Simulation summary

[r2SCAN meta-GGA] AgVTiO4 (Cmcm): net magnetic moment μ = 0.00 Bohr magnetons per atom
[LDA+U] Bi2FeAlO6 (R-3), -2% biaxial strain in the (0001) plane: net magnetic moment μ = 0.50 Bohr magnetons per atom
[DFT (PBE)] ordered FeSn0.25Si0.75 (R3), under uniaxial strain of +1% in the [0001] direction: net magnetic moment μ = 0.51 Bohr magnetons per atom
[revPBE] NiFe7B4 (Cmm2): net magnetic moment μ = 1.05 Bohr magnetons per atom